Q: What does DFT-PBEsol give for a neutral Si vacancy in Si2N2O (Cmc21) (30-atom cell)?
A: The mean outward shift of the defect site's first shell of neighbours is 0.086 Å and the largest shift of a host atom is 0.235 Å.

Task: estimate the DFT-PBEsol result for a neutral Ga-on-Cu antisite in trigonal ordered CuAl0.5Ga0.5O2 (P-3m1) (32-atom cell).
Answer: mean outward shift of the defect site's first shell of neighbours 0.109 Å and largest shift of a host atom 0.117 Å

Task: estimate the DFT-PBEsol result for a neutral Cs vacancy in hexagonal cesium nickel trichloride (CsNiCl3) (P6_3/mmc) (30-atom cell).
Answer: mean outward shift of the defect site's first shell of neighbours 0.030 Å and largest shift of a host atom 0.053 Å

Task: estimate the DFT-r2SCAN result for a neutral Al vacancy (site 1 of 3) in monoclinic Al3 Ga2 In1 N6 (Cm) (36-atom cell).
Answer: mean outward shift of the defect site's first shell of neighbours 0.222 Å and largest shift of a host atom 0.309 Å

Task: estimate the DFT-PBE result for a neutral Se vacancy in rhombohedral ordered CdS0.5Se0.5 (R3m) (28-atom cell).
Answer: mean outward shift of the defect site's first shell of neighbours -0.310 Å and largest shift of a host atom 0.637 Å

Q: What does DFT-PBE give for a neutral N vacancy (next to 4 Sc and 2 Ti) in ScTiN2 (Pmmn) (32-atom cell)?
A: The mean outward shift of the defect site's first shell of neighbours is 0.078 Å and the largest shift of a host atom is 0.110 Å.

Task: estimate the DFT-PBE result for a neutral N vacancy (next to 1 Ge and 2 Si) in tetragonal ordered Ge0.5Si2.5N4 (I-4) (28-atom cell).
Answer: mean outward shift of the defect site's first shell of neighbours -0.084 Å and largest shift of a host atom 0.342 Å

Q: What does DFT-PBE give for a neutral O vacancy (site 2 of 4) in trigonal Cs1 In1 Mo1 O8 W1 (P3m1) (36-atom cell)?
A: The mean outward shift of the defect site's first shell of neighbours is 0.264 Å and the largest shift of a host atom is 0.264 Å.

Q: What does DFT-PBEsol give for a neutral Ge-on-Si antisite (site 1 of 2) in trigonal Ge3 Si2 Sn1 (P3m1) (24-atom cell)?
A: The mean outward shift of the defect site's first shell of neighbours is 0.039 Å and the largest shift of a host atom is 0.048 Å.

Task: estimate the DFT-PBE result for a neutral Al vacancy in rhombohedral Al1 Ni2 O6 Sb1 (R3) (40-atom cell).
Answer: mean outward shift of the defect site's first shell of neighbours 0.154 Å and largest shift of a host atom 0.213 Å

Task: estimate the DFT-PBEsol result for a neutral S vacancy in orthorhombic ordered Cd0.5Hg0.5S0.5Se0.5 (Pmm2) (32-atom cell).
Answer: mean outward shift of the defect site's first shell of neighbours -0.138 Å and largest shift of a host atom 0.785 Å

Q: What does DFT-PBEsol give for a neutral Li vacancy (3-fold site) in rhombohedral Ce1 Li8 O6 (R-3) (30-atom cell)?
A: The mean outward shift of the defect site's first shell of neighbours is 0.186 Å and the largest shift of a host atom is 0.198 Å.

Q: What does DFT-r2SCAN give for a neutral Ga-on-Sb antisite in trigonal gallium antimonide (GaSb) (P3m1) (36-atom cell)?
A: The mean outward shift of the defect site's first shell of neighbours is -0.167 Å and the largest shift of a host atom is 0.177 Å.

Q: What does DFT-PBEsol give for a neutral Si vacancy (site 3 of 3) in orthorhombic ordered Ge0.25Si0.75O2 (Pmmm) (36-atom cell)?
A: The mean outward shift of the defect site's first shell of neighbours is 0.138 Å and the largest shift of a host atom is 0.164 Å.

Q: What does DFT-PBE give for a neutral Ge-on-W antisite (next to 10 Si) in orthorhombic ordered WGe0.25Si1.75 (Amm2) (24-atom cell)?
A: The mean outward shift of the defect site's first shell of neighbours is 0.052 Å and the largest shift of a host atom is 0.073 Å.

Task: estimate the DFT-PBEsol result for a neutral B vacancy in orthorhombic B1 C2 N1 (Pmm2) (32-atom cell).
Answer: mean outward shift of the defect site's first shell of neighbours 0.042 Å and largest shift of a host atom 0.110 Å